Computed values

With PBEsol, we obtain for Zr3SiS [Cmcm] a bulk modulus of 140 GPa.
Calculations on BiAlScLiO6 [R3] with WC yield an energy of formation of -2.25 eV/atom.